DFT results

baddeleyite-type hafnium oxide, Mg_Hf–S_O, charge 0, on the O site with 3 Hf at 2.04 to 2.14 Å, atom: O with 1 S at 1.70 Å, 1 Mg at 2.10 Å and 2 Hf at 2.20 to 2.45 Å, 1.7 Å from the defect / r²SCAN / ground-state q_Bader(O): -1.23 e / shift in the QTAIM atomic charge of O from its value in the defect-free crystal: 0.06 e